{"compound": "trigonal InCoSrO6", "space_group": "P-31c", "method": "r2SCAN", "calculated VBM–CBM gap [eV]": 0.00}
{"compound": "Ta2B", "space_group": "I4/mcm", "system": "+3% uniaxial strain along [100]", "experimental value": "unstrained Ta2B (C16 (Al2Cu type), I4/mcm): band gap = 0 eV (a metal, no gap)", "method": "HSE06", "calculated VBM–CBM gap [eV]": 0.00}
{"compound": "rock-salt InN", "space_group": "Fm-3m", "system": "at 1 GPa", "experimental value": "InN (phase not stated) at ambient pressure: band gap = 0.7 eV (approximate, revised value)", "method": "PBEsol", "remark": "doubtful: the gap is so narrow that the bands may be crossed or inverted", "calculated VBM–CBM gap [eV]": 0.04}
{"compound": "orthorhombic Zr2N2Te", "space_group": "Immm", "system": "+3% biaxial strain parallel to (001), zero out-of-plane strain", "method": "r2SCAN", "calculated VBM–CBM gap [eV]": 0.42}
{"compound": "monoclinic ZnPbMg2Te4", "space_group": "Pm", "system": "under uniaxial strain of +1% in the [100] direction", "method": "TPSSh", "calculated VBM–CBM gap [eV]": 1.21}
{"compound": "C2H2N2O", "space_group": "Pnma", "method": "r2SCAN+D3(BJ)", "remark": "doubtful: it relaxed to a cell whose proportions differ from the given one's by over 8%", "calculated VBM–CBM gap [eV]": 4.26}
{"compound": "tetragonal NiLuP2", "space_group": "P4/nmm", "method": "HSE06", "calculated VBM–CBM gap [eV]": 0.00}
{"compound": "Li2YScS4", "space_group": "P2/m", "system": "on the lattice of Li2YScSe4", "method": "HSE06", "calculated VBM–CBM gap [eV]": 2.98}
{"compound": "trigonal IrLi2CuH6", "space_group": "P-3m1", "method": "HSE06", "calculated VBM–CBM gap [eV]": 2.46}
{"compound": "tetragonal Pd6SbTe2", "space_group": "I4mm", "system": "under biaxial strain of +1% in the (001) plane", "method": "PBEsol", "calculated VBM–CBM gap [eV]": 0.00}
{"compound": "orthorhombic TaSn2MnO8", "space_group": "Imm2", "method": "PBEsol", "remark": "doubtful: the cell isn't fully relaxed", "calculated VBM–CBM gap [eV]": 0.00}
{"compound": "LuAgMo2O8", "space_group": "P-3m1", "system": "at 10 GPa", "experimental value": "LuAgMo2O8 (scheelite-type, I41/a) at ambient pressure: band gap = 3.08 eV", "method": "HSE06", "calculated VBM–CBM gap [eV]": 4.41}
{"compound": "monoclinic SnSrCs2GeS4", "space_group": "Cm", "method": "evGW0@r2SCAN", "calculated VBM–CBM gap [eV]": 2.04}
{"compound": "tetragonal CuIrBa2O6", "space_group": "I4/m", "system": "under biaxial strain of +2% in the (100) plane", "method": "PBEsol+DMFT", "calculated VBM–CBM gap [eV]": 0.00}
{"compound": "Hf4VRuN4", "space_group": "Cm", "method": "v2-sregTM", "calculated VBM–CBM gap [eV]": 0.00}
{"compound": "tetragonal AlCo2Ti", "space_group": "P4/mmm", "method": "HSE06", "calculated VBM–CBM gap [eV]": 0.00}